Calculated properties

Formula, Case, Method, C Bader charge (ground state) [e], "Q_Bader of C (final state, incl. core-hole charge) [e]", "Screening electrons gained by the adsorbate with the core hole (Bader count, which overstates charge transfer)"
low-cristobalite SiO2 (101) facet terminated by single silanols at 4.9/nm², "C atom (in a molecule with no bond to the surface; bonded to 2 H, C and Si) of intact adsorbed (3-aminopropyl)triethoxysilane, surface coverage 0.61 nm⁻²", r2SCAN on r2SCAN+rVV10 geometries, -0.72, -1.36, 0.05